First-principles data

We ran PBEsol on r2SCAN geometries on vacancy-mediated migration of Fe in Mo2C (space group Pbcn, No. 60) (on the Mo site, paired with a V_Mo, axes a < c < b, rich limits from the pure elements or spontaneous vacancy formation, competing phases ignored) (remark: the same calculation in r2SCAN missed its lab check; diffusion in real samples may be far faster) and found that its Q with thermal equilibrium vacancies (Mo-rich limit) is 5.26 eV and its Q with thermal equilibrium vacancies (C-rich limit) is 4.95 eV.
When the O-P pair (O_i–P_Si) in alpha-quartz SiO2 (net magnetization 0 μB (q = +1), 1 μB (q = 0), metastable geometry for q = 0) is calculated with HISS (remark: a lower electronic state was found; from an extrapolated curve; such values missed their lab check), the relaxation energy in charge state 0, from the equilibrium geometry of charge state +1 is 5.70 eV.
When an H atom (neighbours Ga at 1.57 Å (which has 3 O); nearest O at 2.61 and 2.74 Å) at an O vacancy holding one H (charge 0; as H on metal; the missing O was bonded to 3 In and 1 Ga; nearest metals Ga at 2.1 Å, In at 2.5 Å, In at 2.7 Å, In at 3.2 Å and In at 3.2 Å) in amorphous In-Ga-O with In:Ga = 1:1 is calculated with r2SCAN (remark: not checked against measurements; a learned potential made the glass; this form is never the stable one in HSE06), the Fermi contact term of the ¹H hyperfine interaction is 27.5 MHz, the principal value of A(¹H) with the smallest magnitude is 24.0 MHz, the second-strongest principal hyperfine coupling to the hydrogen-1 nucleus is 24.1 MHz and the A_max(¹H) (hyperfine principal value of largest magnitude) is 34.2 MHz.
When [Ge(C6H4O2)2(H2O)2] = [Ge(C6H4O2)2(OH)(H2O)]⁻ + H⁺ in aqueous solution (ligand, in any protonation state: catecholate) is calculated with LC-ωPBE-D3(BJ)/SMD//B3LYP-D4 with no outer waters and a literature proton hydration energy (remark: the same calculation in ωB97M-V/SMD missed its lab check; the method's mean absolute error on like measurements is 4.1 log units), the −log₁₀ K_a (T = 25 °C) is -0.1.
We ran TASK on C_i near the Al2O3/4H-SiC(0001) interface (4H-SiC(000-1)/a-Al2O3, C face, interface 2, 1.7 Å into a-Al2O3, with 1 Al + 2 O nearest neighbours in charge state 0 and 2 Al + 1 O in charge state -4) (remark: one site in one model; includes a wider rearrangement of the stack; its rebonding leaves an atom further out short of a bond; involves a charge that breaks a bond of the interface's own; the defect moves or rebonds away from this site; not converged with the cell's size; the same calculation in HSE06 missed its lab check) and found that its effective correlation energy U_eff at charge state -1 is 0.45 eV and its effective correlation energy U_eff at charge state -2 is 1.42 eV.
We ran r2SCAN on N on O's site with added F near the interface of amorphous SiO2 on amorphous InGaZnO4 (model 2) (1.5 Å into the amorphous InGaZnO4 from interface 1) (remark: one site in one model; includes a wider rearrangement of the stack; an unsure charge correction; its depth differs with its charge; not checked against measurements) and found that its energy required to remove the F atom to a free atom, with the Fermi level at the VBM of amorphous InGaZnO4 is 3.21 eV and its detachment energy of fluorine as a free atom when the Fermi level lies at midgap of amorphous InGaZnO4 is 3.96 eV.
When solid Os(tfac)2(CO)2 (molecular crystal, SG P-1, 2 f.u./primitive cell, hypothetical packing from the Ru analog, disordered structure modeled as ordered) is calculated with rev-vdW-DF2 (remark: this method missed its lab check on differences between like compounds; melting and decomposition are ignored; this method overstates metal-organics' vapor pressures, on average over tenfold; this functional's sublimation energies depend on the pseudopotentials), the log10 of the vapor pressure in Pa at 25 °C is -0.3, the log10 of the vapor pressure in Pa at 75 °C is 2.2, the log10 of the vapor pressure in Pa at 125 °C is 4.1 and the temperature for a sublimation pressure of 1 Torr is 346 K.
We ran r2SCAN+rVV10 on rescaled r2SCAN geometries on O at an interstitial site in NbB2 (space group P6/mmm, No. 191) (lowest-energy site, O coordinated by 2 B, O from H2O with H2 released) (remark: not checked against measurements; the real crystal is probably full of vacancies, unlike this ideal one) and found that its solution energy without ZPE correction is 4.08 eV and its zero-point-corrected dissolution energy (zero-point term from r²SCAN) is 3.91 eV.
We ran ωB97M-V//ωB97X-D3(BJ) on gaseous Rh(vtms) (name: (vinyltrimethylsilane)rhodium) (remark: not checked against measurements) and found that its adiabatic ionization energy (rearranged cation) is 6.42 eV.
We ran PBEsol on perovskite BaTiO3 with 2 Ba replaced by Ca and 2 Ti by Zr in a supercell of 8 formula units (one SQS model, zero stress, Cm phase, pseudocubic setting a ≤ b ≤ c, monodomain state at 0 K, mechanically clamped) (remark: the same calculation in r2SCAN+rVV10 missed its lab check; functionals disagree over twofold along one direction; the cell is polar, so this may be a frozen ferroelectric's response; its symmetry isn't settled) and found that its minimum eigenvalue of the total (electronic + ionic) dielectric tensor is 23.7, its median eigenvalue of the static permittivity tensor ε_s is 64.3 and its largest principal static dielectric constant is 68.1.
When B at an interstitial site in Pd2Si (space group P-62m, No. 189) (in equilibrium with B2H6 and H2 at 1 bar each, compound phases excluded) is calculated with RPBE on rescaled r2SCAN geometries (remark: not checked against measurements; beyond the dilute limit, so only a formal value), the log₁₀ c_eq (dissolved B atoms per host atom, T = 400 °C) is -1.8 and the log₁₀ c_eq (dissolved B atoms per host atom, T = 800 °C) is 1.0.
We ran transition-state theory with Eckart tunneling on CCSD(T)//ωB97X-D3(BJ) on the protolysis reaction AlH(CH3)2(g) + CH3C(O)OH(g) → Al(CH3C(O)O)(CH3)2(g) + H2(g) (remark: the same calculation in ωB97M-V missed its lab check on rates; in ωB97M-V at 300 °C it's limited by collisions, so only an upper bound; overstated, as the saddle lies below the reactants) and found that its common logarithm of the high-pressure limiting rate coefficient in cm³ molecule⁻¹ s⁻¹ at 100 °C is -9.4, its common logarithm of the high-pressure limiting rate coefficient in cm³ molecule⁻¹ s⁻¹ at 200 °C is -9.3, its common logarithm of the high-pressure limiting rate coefficient in cm³ molecule⁻¹ s⁻¹ at 300 °C is -9.3 and its common logarithm of the high-pressure limiting rate coefficient in cm³ molecule⁻¹ s⁻¹ at 400 °C is -9.3.